Formula; Case; Functional; Remark; C_Q (e²qQ/h) of ¹¹⁵In [MHz]
a-InGaZnO4 model prepared by cooling at 270 K/ps; In atom (bonded to 6 O at 2.07 to 2.30 Å), non-defective cell, melt-quench realization 2; HSE06 on r2SCAN geometries; "such values missed their lab check, which had only other elements; a learned potential made the glass"; -140